Computed values

RPBE run on H GB diffusion, Σ5 (001) twist boundary in fcc Rh (remark: the same calculation in r2SCAN missed its lab check) finished: E_seg relative to the most stable bulk Rh site (negative = bound) = -0.23 eV